Simulation summary

Within TM, the Cs3IrH6(110) surface (Fm-3m, cubic) (12.7 Å thick film) is found to have an ionization potential of 3.01 eV. Cd_Bi (site 3 of 4) in Bi4Sb2S2Te7 (P1, triclinic) (1 in every 8 substituted) was studied in r²SCAN+D3(BJ) (remark: doubtful: it includes the strain energy of another functional's geometry), where its substitution energy equals 0.04 eV. Mg3Zn3Se5O (R32, rhombohedral) was studied in PBEsol+D3, where its formation energy equals -0.89 eV/atom. Within LDA, the IrNi3(110) surface (P4/mmm, tetragonal) (5.5 Å thick film) is found to have a density of states within about 0.2 eV of the Fermi level of 1.867 states/eV per atom, a spin polarisation near the Fermi level of -25.49 % and a largest spin moment on one atom of 0.599 μB. Within r2SCAN, a neutral Ni vacancy (site 2 of 2) in Ni6InSb (P-6m2) (24-atom cell, from the pure elements) is found to have a formation energy of 0.61 eV. Within rigid-ion Morse (force field), the (110) surface of Ba2Sn3O8 (C2/m) (5.7 Å film) is found to have a surface energy of 1.09 J/m2. Within r2SCAN, Br substituting for S (site 2 of 2) in Zn3S2Se (P-4m2) (1 in 16) is found to have a lattice constant a of 3.907 Å, a lattice constant c of 16.52 Å, a mean distance from the doped site to its 4 nearest neighbours of 2.671 Å and a change in volume per atom of 2.102 %. NbV2W9 (Immm) was studied in PBEsol, where its volume equals 15.4 Å³/atom.